{"formula": "manganese silver indium selenide MnAgIn2Se4", "sg": "I-42m", "case": "antimony incorporated on the selenium sublattice (Sb_Se), site fraction 1/16", "xc": "MACE-MPA-0 (machine-learned potential)", "substitution energy E_sub [eV]": 0.78}
{"formula": "LiThNSe", "sg": "R-3m", "case": "Pb substituting for Li, 1 in 8", "xc": "r²SCAN", "remark": "doubtful: the moment doesn't fit the electron count, so bands are partly filled on this k-mesh", "M_tot per cell [μB]": 0.556, "largest on-site spin moment [μB]": 0.085}